{"compound": "Rh5PtCe2B2", "space_group": "I4/mmm", "method": "r2SCAN", "spin polarisation in the vicinity of the Fermi level [%]": 63.80, "largest atomic spin magnetic moment [μB]": 0.464}
{"compound": "Pt5Fe", "space_group": "P4/mmm", "system": "(110) surface plane, 7.7 Å film", "method": "LDA", "spin polarisation in the vicinity of the Fermi level [%]": -6.14, "largest atomic spin magnetic moment [μB]": 3.161}
{"compound": "L12 Ru3Nb", "system": "Mn substituting for Nb (MnNb), 1 in 8", "method": "HSE06", "spin polarisation in the vicinity of the Fermi level [%]": 0.69, "largest atomic spin magnetic moment [μB]": 3.908}
{"compound": "Co2Te2ClBr", "space_group": "Pmm2", "system": "neutral Te-on-Co antisite defect (TeCo) (next to 2 Br and 4 Te), 24-atom cell", "method": "r²SCAN+rVV10", "spin polarisation in the vicinity of the Fermi level [%]": -7.92, "largest atomic spin magnetic moment [μB]": 0.491}